DFT results

- Ru (0001), bare, reaction [C2H3O2]* + Hf(MeCp)2Me(OMe) → Me* + [C2H3O2]Hf(MeCp)2(OMe)* (Hf(MeCp)2Me(OMe) = methoxo(methyl)bis(methylcyclopentadienyl)hafnium) at a full inhibitor layer of acetic acid (bound by AcOH → C2H3O2* + ½ H2; 7.6 per nm²), 1.57 nm² cell: optB88-vdW//r2SCAN+rVV10 (remark: not checked against measurements; from a constrained structure, not a true saddle) energy of the transition state with respect to the separated reactants 3.95 eV, activation energy Ea referenced to the adsorbed state 4.75 eV
- amorphous Al2O3 surface bearing 7.2 OH groups per nm², reaction O-H* + MoO2Cl2 → O-MoO2Cl* + HCl at a full inhibitor layer of hexamethyldisilazane (bound by SiMe3(NHSiMe3) + H* → SiC3H9* + SiC3H11N; 2.7 per nm²), less one molecule per cell,, 1.11 nm² cell: ωB97M-V//r2SCAN+rVV10 (remark: not checked against measurements; one patch of a glass that a learned potential made; the slab has a lower form) energy of the transition state with respect to the separated reactants 0.04 eV, activation energy Ea referenced to the adsorbed state 1.30 eV, ΔE, separated reactants → adsorbed products -0.67 eV, ΔE, separated reactants → separated products -0.31 eV
- amorphous SiO2 with 4.1 OH per nm², reaction O-H* + Ru(EtCp)2 → O-Ru(EtCp)* + EtCpH (Ru(EtCp)2 = bis(ethylcyclopentadienyl)ruthenium) at a full inhibitor layer of butyltrihydroxysilane (bound by Si(nBu)(OH)3 + H* → SiC4H11O2* + H2O; 2.8 per nm²), 1.45 nm² cell: rev-vdW-DF2//r2SCAN+rVV10 (remark: not checked against measurements; from a constrained structure, not a true saddle; one patch of a glass that a learned potential made; the slab has a lower form) energy of the transition state with respect to the separated reactants 2.32 eV, activation energy Ea referenced to the adsorbed state 3.09 eV
- amorphous HfO2 with 6.7 OH per nm², reaction O-H* + Hf(NEtMe)4 → O-Hf(NEtMe)3* + HNEtMe (Hf(NEtMe)4 = tetrakis(ethylmethylamido)hafnium) at a full inhibitor layer of (dimethylamino)trimethylsilane (bound by SiMe3(NMe2) + H* → SiC3H9* + C2H7N; 2.5 per nm²), 1.19 nm² cell: optB88-vdW//r2SCAN+rVV10 (remark: not checked against measurements; a surface atom is drawn up, over an unknown barrier; from a constrained structure, not a true saddle; one patch of a glass that a learned potential made; the top may be a constrained point on the way into the layer) energy of the transition state with respect to the separated reactants 0.24 eV, activation energy Ea referenced to the adsorbed state 1.54 eV, increase in TS energy caused by the inhibitor, relative to the uninhibited surface, each at its best site 2.41 eV
- bare C54-TiSi2(001), reaction Ru(tmm)(CO)3 → Ru(tmm)(CO)2* + CO* (Ru(tmm)(CO)3 = tricarbonyl(trimethylenemethane)ruthenium) at a full inhibitor layer of 3-hexyne (bound by hexyne → C6H9* + H*; 2.6 per nm²), 1.57 nm² cell: rev-vdW-DF2//r2SCAN+rVV10 (remark: not checked against measurements; an unconfirmed saddle; the slab has a lower form) energy of the transition state with respect to the separated reactants 1.12 eV, activation energy Ea referenced to the adsorbed state 1.44 eV, increase in TS energy caused by the inhibitor, relative to the uninhibited surface, each at its best site 3.38 eV
- amorphous Si3N4 with 4.3 NH2 and 4.3 NH per nm², reaction [C5H7O2]* + Hf(NEtMe)4 → NEtMe* + [C5H7O2]Hf(NEtMe)3 (Hf(NEtMe)4 = tetrakis(ethylmethylamido)hafnium) at a full inhibitor layer of acetylacetone (enol) (bound by Hacac + NH2* → C5H7O2* + NH3; 3.4 per nm²), less one molecule per cell,, 1.16 nm² cell: ωB97M-V//r2SCAN+rVV10 (remark: not checked against measurements; from a constrained structure, not a true saddle; its edge-sharing tetrahedra may be unusually reactive; one patch of a glass that a learned potential made; the slab has a lower form) energy of the transition state with respect to the separated reactants 2.59 eV
- W (110), bare, reaction HfCp(NMe2)3 → C11H22HfN3* + H* (by C-H scission; HfCp(NMe2)3 = (cyclopentadienyl)tris(dimethylamido)hafnium) at a full inhibitor layer of ethanol (bound by EtOH → C2H5O* + ½ H2; 6.7 per nm²), less one molecule per cell,, 1.48 nm² cell: rev-vdW-DF2//r2SCAN+rVV10 (remark: not checked against measurements; the inhibitors move aside, over an unknown barrier; the reference layer relaxed to a lower form) energy of the transition state with respect to the separated reactants 1.80 eV, increase in TS energy caused by the inhibitor, relative to the uninhibited surface, each at its best site 4.47 eV
- porous low-k organosilicate glass (SiCOH) with two methyl groups per three Si atoms (simulated as Si27C18O45H54), reaction Si-CH3 + NH3 → Si-NH2 + CH4 of one molecule with one Si-CH3 bond, at one 1.84 Å bond picked for a low transition state, with the attacked Si bonded to 3 O and 1 C, and the leaving C to 3 H and 1 Si at angles of 109°, 112° and 112° to the bond: r2SCAN+rVV10 (remark: barely checked against measurements; the glass is a bond-switching model; probably about 0.2 eV too low, to judge by coupled cluster on molecules) E(TS) − E(free molecule) − E(empty glass) 1.94 eV, energy barrier relative to the most stable pre-reaction complex at the bond 2.23 eV
- bare TiN(100), reaction MoO2Cl2 → MoO2Cl* + Cl* at a full inhibitor layer of CF3COOH (bound by CF3COOH → C2O2F3* + ½ H2; 5.6 per nm²), 1.78 nm² cell: rev-vdW-DF2//r2SCAN+rVV10 (remark: not checked against measurements; a higher saddle may lie on the way; its electronic state is in doubt) energy of the transition state with respect to the separated reactants 3.08 eV, activation energy Ea referenced to the adsorbed state 3.28 eV, increase in TS energy caused by the inhibitor, relative to the uninhibited surface, each at its best site 6.33 eV
- bare Mo(110), reaction [C2H5O]* + Ru(tmm)(CO)3 → [C2H5O]Ru(tmm)(CO)2* + CO (Ru(tmm)(CO)3 = tricarbonyl(trimethylenemethane)ruthenium) at a full inhibitor layer of ethanol (bound by EtOH → C2H5O* + ½ H2; 5.9 per nm²), 1.54 nm² cell: optB88-vdW//r2SCAN+rVV10 (remark: not checked against measurements; from a constrained structure, not a true saddle) energy of the transition state with respect to the separated reactants 3.01 eV, activation energy Ea referenced to the adsorbed state 3.55 eV
- Co (0001), bare, reaction Hf(NMe2)4 → Hf(NMe2)3* + NMe2* (Hf(NMe2)4 = tetrakis(dimethylamido)hafnium) at a full inhibitor layer of acetic acid (bound by AcOH → C2H3O2* + ½ H2; 6.8 per nm²), less one molecule per cell,, 1.47 nm² cell: rev-vdW-DF2//r2SCAN+rVV10 (remark: not checked against measurements; the top may be a constrained point on the way into the layer) energy of the transition state with respect to the separated reactants -0.08 eV
- hydrogen-passivated Si(100)-2×1 surface with one hydrogen atom on each dimer atom, etch step (*Si)2(*SiH)SiH + I(g) → (*Si)2(*SiH)Si• + HI(g) (I• taking H), 1.18 nm² cell: HSE06-D3(BJ)//r2SCAN+rVV10 (remark: this method missed its lab check on barriers; a lower path may exist; its electronic state is in doubt; semilocal DFT tends to lower or remove radicals' barriers; the products lie above the transition state; the saddle covers only part of the step; without the halogen atom's spin-orbit coupling) energy of the transition state with respect to the infinitely separated reactants -0.55 eV
- amorphous silicon oxycarbide with 9% C and no H (modelled as Si42C10O64), reaction Si-O + HCl → Si-Cl + H-O of one molecule with one Si-O bond, at one 1.68 Å bond picked for a low product, with the attacked Si bonded to 3 O and 1 C, and the leaving O to 2 Si at an angle of 125° to the bond: r2SCAN on r2SCAN+rVV10 geometries (remark: barely checked against measurements; the glass is a bond-switching model; probably about 0.2 eV too low, to judge by coupled cluster on molecules) E(TS) − E(free molecule) − E(empty glass) 0.49 eV, energy barrier relative to the most stable pre-reaction complex at the bond 0.72 eV
- Cu (111), bare, reaction [C5H9O2]* + Hf(NMe2)4 → NMe2* + [C5H9O2]Hf(NMe2)3* (Hf(NMe2)4 = tetrakis(dimethylamido)hafnium) at a full inhibitor layer of pivalic acid (bound by tBuCOOH → C5H9O2* + ½ H2; 3.4 per nm²), less one molecule per cell,, 1.48 nm² cell: optB88-vdW//r2SCAN+rVV10 (remark: not checked against measurements; an unconfirmed saddle) energy of the transition state with respect to the separated reactants -0.06 eV, activation energy Ea referenced to the adsorbed state 1.27 eV
- organosilica glass (SiCOH) with equimolar CH3 and Si (model composition Si22C22O33H66), reaction Si-CH3 + HCl → Si-Cl + CH4 of one molecule with one Si-CH3 bond, at one 1.85 Å bond picked for a low product, with the attacked Si bonded to 2 O and 2 C, and the leaving C to 3 H and 1 Si at angles of 110°, 111° and 112° to the bond: r2SCAN on r2SCAN+rVV10 geometries (remark: barely checked against measurements; the glass is a bond-switching model; probably about 0.2 eV too low, to judge by coupled cluster on molecules) E(TS) − E(free molecule) − E(empty glass) 1.65 eV, energy barrier relative to the most stable pre-reaction complex at the bond 1.38 eV
- amorphous SiCN:H with a hydrogen content of 39 at.% (simulation cell Si36N22C28H54), reaction Si-H + NH3 → Si-NH2 + H2 of one molecule with one Si-H bond, at one 1.49 Å bond picked for a low transition state, with the attacked Si bonded to 1 H, 1 N and 2 C, and the leaving H to 1 Si: rev-vdW-DF2 on r2SCAN+rVV10 geometries (remark: barely checked against measurements; the glass is a bond-switching model; probably about 0.2 eV too low, to judge by coupled cluster on molecules; the highest of 2 saddles) E(TS) − E(free molecule) − E(empty glass) 1.02 eV, energy barrier relative to the most stable pre-reaction complex at the bond 1.57 eV
- amorphous Ta2O5 surface bearing 4.7 OH groups per nm², reaction [C4H9S]* + Ru(EtCp)2 → EtCp* + [C4H9S]Ru(EtCp) (Ru(EtCp)2 = bis(ethylcyclopentadienyl)ruthenium) at a full inhibitor layer of butanethiol (bound by BuSH + OH* → C4H9S* + H2O; 3.1 per nm²), less one molecule per cell,, 1.27 nm² cell: optB88-vdW//r2SCAN+rVV10 (remark: not checked against measurements; from a constrained structure, not a true saddle; one patch of a glass that a learned potential made; the products lie above the transition state; the slab has a lower form) energy of the transition state with respect to the separated reactants 0.61 eV
- fluorinated (10-10)-oriented wurtzite ZnO, fluorine areal density 11.9×10¹⁴ cm⁻², ligand transfer F* + Al(C2H5)3 → C2H5* + AlF(C2H5)2, which hands C2H5 to a top Zn atom (originally bonded to 4 F and 1 O), 1.34 nm² cell: rev-vdW-DF2//r2SCAN+rVV10 (remark: r2SCAN+rVV10 missed its lab check on barriers; a higher saddle may lie on the way; a lower path may exist; the surface is metastable, as it has a lower form) ETS − E_separated reactants -1.09 eV